DFT results

## adsorbed CH3C(CH2)CH2 on Al/Rh-terminated RhAl(110)
RPBE//rev-vdW-DF2 results
remark: the same calculation in rev-vdW-DF2 missed its lab check
formation energy referenced to gas-phase CH4 and H2: 4.19 eV